Computed values

orthorhombic ordered TiSi₀.₇₅Ge₀.₂₅ [Fmmm, orthorhombic], uniaxial strain ε = +2.4% along [001] by MACE-MPA-0 (machine-learned potential) => V/N 15.1 A^3/atom